Simulation summary

| formula | space group | case | method | remark | result |
|---|---|---|---|---|---|
| amorphous In-Ga oxide (In:Ga = 1:5) | - | Ga atom (neighbours O at 1.86, 1.90, 1.90, 1.91 and 2.05 Å; nearest metal Ga at 2.67 Å; 2.1 Å from the defect) at an O vacancy (charge +2; the missing O was bonded to 3 Ga; nearest metals Ga at 2.1 Å, Ga at 2.5 Å, Ga at 2.8 Å, Ga at 3.1 Å and Ga at 3.2 Å) | HSE06 ΔSCF on r²SCAN geometries | not checked against measurements; a learned potential made the glass; without the cell's charged background, about 0.2 eV higher per unit of positive charge | gallium 2p core-level binding energy minus its mean value in the film without defects 0.00 eV |
| Pca2₁ ZrO2 with La on 6.25% and Ta on 6.25% of the cation sites | - | coherent with the (001) plane of the polar phase at +2% biaxial strain, in its own most stable orientation, one SQS supercell (Zr28La2Ta2O64) | r²SCAN | not checked against measurements | shortest edge length of the pseudo-cubic unit cell 5.054 Å; b_pc (a_pc ≤ b_pc ≤ c_pc) 5.210 Å; long-axis lattice parameter of the pseudocubic cell 5.415 Å |
| lone In adatom at a square-microfaceted A step on Os(0001) | - | - | transition-state theory on PBEsol with r²SCAN+rVV10's prefactor | the same calculation in r2SCAN+rVV10 missed its lab check on barriers; only a scale, as the barrier is under 3 kT | rate constant k(25 °C) per path for terrace hops 1.1e+11 s⁻¹; rate constant k(100 °C) per path for terrace hops 1.7e+11 s⁻¹; rate constant k(250 °C) per path for terrace hops 2.9e+11 s⁻¹; rate constant k(400 °C) per path for terrace hops 3.9e+11 s⁻¹ |
| single silicon atom on the (100) face of platinum | - | - | PBEsol | not checked against measurements | E_ad, free-atom reference (negative for exothermic adsorption) -7.813 eV |
| amorphous In-Ga-Zn oxide (In:Ga:Zn = 10:1:1) | - | In atom (with a share of the trapped electrons; neighbours O at 2.16, 2.19, 2.22 and 2.28 Å; nearest metal In at 2.95 Å; 2.94 Å from the defect) at interstitial H (charge -1; as a hydroxyl; nearest metals In at 2.4 Å, In at 2.5 Å, In at 2.7 Å, In at 2.9 Å and Ga at 3.2 Å) | r²SCAN | such values missed their lab check, which had only other elements; a learned potential made the glass; it may ionize in a larger cell; metals trap two of the electrons, and in HSE06 such forms are almost never as stable as charge +1; includes a lasting rearrangement of the glass; the sign means little, as η is near 1 | ¹¹⁵In nuclear quadrupole coupling constant (C_Q) 87 MHz; electric field gradient asymmetry parameter 0.69 |
| cleavage of SiH2I2* into SiHI2* + H* on a tetragonal WSi2(112) slab terminated by Si and pre-covered by 9.6 CO per nm² | - | in-plane cell area 1.24 nm² | r²SCAN+rVV10//rev-vdW-DF2 | the same calculation in rev-vdW-DF2 missed its lab check on clean surfaces' barriers; the surface itself rearranges; the layer rearranges into a lower form than its reference; an adsorbed state may be short-lived; the layer has a lower arrangement that the search missed; counts from the reactant's rearranged layer; the search may have missed a lower arrangement of the layer; may include a further rebuilding of the surface; the layer is metastable; only an estimate, as no saddle converged; the top lies below the separated reactants or products | activation energy from the adsorbed reactant 1.51 eV |
| theta-aluminium oxide | - | nitrogen incorporated on the oxygen sublattice neighboring fluorine incorporated on the oxygen sublattice (NO–FO), charge +1, spin 1/2, on the O site with 3 Al at a mean 1.83 Å and the O site with 3 Al at a mean 1.79 Å, about C1 symmetry, nucleus: O with 3 Al at 1.73 to 1.90 Å, 2.84 Å from the atom with the most spin | HSE06 | - | isotropic ¹⁷O HFCC -5.94 MHz; ¹⁷O anisotropic hfi parameter (A∥ − a)/2 -4.42 MHz; e²qQ/h for ¹⁷O 3.62 MHz; asymmetry parameter η 0.29; integrated spin magnetization in the atom's Voronoi volume 0.025 electrons; N_s↑ − N_s↓ in the atom's PAW sphere 0.001 electrons |
| a shorted capacitor of polar (Pca21) Hf0.5Zr0.5O2 (001) between Ta-ended TaN(111) electrodes | - | 8 cation planes thick, ordered alloy, rock-salt TaN strained to fit the film, abrupt single-domain model, polarization counted from cubic fluorite, with 1/2 N added for each outermost cation at its top interface, polarized away from the top interface | TASK on r²SCAN+rVV10 geometries | the same calculation in HSE06 missed its lab check; an electrode reconstructed | n-type Schottky barrier with polarisation pointing away from the interface 1.34 eV; Φ_n (P pointing toward the interface) 2.19 eV; hole injection barrier at the electrode from which the polarization points away 4.02 eV; hole injection barrier at the electrode to which the polarization points 3.17 eV |
| silicon (100)-(2×1) with a single chlorine on each dimer atom | - | etch step (*Ge)SiCl3 + *Si-Cl → *Ge-*Si + SiCl4(g), where the two that stay were already bonded before the step (SiCl4 leaving, with a neighbour's Cl; once the site has reacted with 2 Cl2; Ge in place of two of the site's Si neighbours), surface area of 1.18 nm² per cell | r²SCAN+rVV10 | not checked against measurements; includes the strain of a crowded layer | energy of reaction to the adsorbed products, desorption energy not included -0.80 eV |
| V substituted at the Hf position in non-crystalline Hf41Si11N48 | - | site-averaged | RPBE on r²SCAN geometries | not checked against measurements; a learned potential made the glass; sites were chosen for an easy hop of the host's atom | migration barrier into a neighboring Hf vacancy 0.93 eV |
| O in-diffusion at Al-terminated RuAl(100) | - | adsorbed oxygen at 5.6 atoms per nm² (4 per cell), only the most loosely bound atom leaving the adlayer, from its most favorable surface site to its most favorable site at most 2.15 Å below the surface | BEEF-vdW on rescaled rev-vdW-DF2 geometries | not checked against measurements; the saddle leads to a state with another adatom moved | energy barrier for the entire pathway, neglecting zero-point vibrational energy 3.23 eV |
| 4H-carborundum | P6_3mc | carbon self-interstitial neighboring titanium incorporated on the silicon sublattice (C_i–Ti_Si), 4H polytype, charge +1, spin 1/2, on the quasi-cubic site of Si, about Cs symmetry, nucleus: C with 1 C at 1.29 Å, 1 Si at 1.78 Å and 1 Ti at 2.07 Å, part of the defect, 1.29 Å from the atom with the most spin | HSE06 | this charge is never the stable one | isotropic ¹³C hyperfine coupling constant -13.5 MHz; axial component b of the carbon-13 hyperfine tensor (A∥ = a + 2b) 16.0 MHz; integrated spin magnetization in the atom's Voronoi volume 0.134 electrons; p contribution to the site's PAW-sphere spin magnetisation 0.063 electrons |